DFT results

According to r2SCAN+rVV10, Sn$_{17}$NiOSe$_{35}$ in #8 has a volumetric mass density of 5.81 g/cc, a signed distance to the hull of all other phases (positive above) of 41 meV per atom and a cohesive energy of the solid of 3.42 eV/atom. According to r2SCAN+rVV10, Cd$_2$Cs$_2$O$_3$ in #12 has a volumetric mass density of 6.12 g/cc, a signed distance to the hull of all other phases (positive above) of 11 meV per atom and a cohesive energy of the solid of 3.12 eV/atom. According to DFT-PBE, Ir$_4$BaB$_4$ in #86 has a volumetric mass density of 12.89 g/cc, a signed distance to the hull of all other phases (positive above) of -12 meV per atom, a cohesive energy of the solid of 6.64 eV/atom and a N(E$_F$) of 0.52 per eV per atom. According to DFT (r2SCAN), KGaH2 in P3121 has a volumetric mass density of 2.53 g/cc and a cohesive energy of the solid of 2.35 eV/atom. According to DFT-PBE, Pt$_4$BaRb in #216 has a volumetric mass density of 13.02 g/cc, a signed distance to the hull of all other phases (positive above) of 3 meV per atom, a cohesive energy of the solid of 4.59 eV/atom and a N(E$_F$) of 0.32 per eV per atom. According to DFT (r2SCAN), Rh$_3$Se$_8$ in #148 has a volumetric mass density of 7.16 g/cc, a signed distance to the hull of all other phases (positive above) of -34 meV per atom, a cohesive energy of the solid of 3.78 eV/atom and a N(E$_F$) of 0.27 per eV per atom. According to r2SCAN+D4, γ-GeSe in P63mc has a volumetric mass density of 5.26 g/cc and a signed distance to the hull of all other phases (positive above) of -9 meV per atom. Measurements on GeSe (orthorhombic, Pnma) find a density of 5.529 g/cm³. At the DFT (r2SCAN) level, TbTaC2 in R-3m shows a volumetric mass density of 11.40 g/cc, a signed distance to the hull of all other phases (positive above) of -35 meV per atom and a N(E$_F$) of 0.15 per eV per atom.